ZrScN₂ (P4/mmm, #123) was studied in PBEsol (remark: doubtful), where its enthalpy of mixing ΔH_mix from the Fm3̄m end members ZrN and ScN equals -54.54 meV atom⁻¹.